Computed values

Compound  Space group  System  Functional  Remark  Result
W2SSe3  P3m1  +1.5% uniaxial strain along [1-100], other dimensions held  GW (G₀W₀@PBEsol)  -  theoretical bandgap energy 1.2 eV
Pb2HfTiO6  P4/mmm  at 5 GPa  LDA+U  -  theoretical bandgap energy 2.0 eV
KLaZrBiO₆  F4̄3m, no. 216  -  GGA-PBEsol  doubtful  cell volume per atom 15 Å3/atom
MoSeTe  Pmmn, no. 59  -  rev-vdW-DF2  -  direction-averaged hole mass m_h (harmonic mean) 1.478 m_e; highest phonon frequency at q = 0 for the cell used in the calculation 312.9 cm^-1; ΔE vs. Pm order -8.685 meV per atom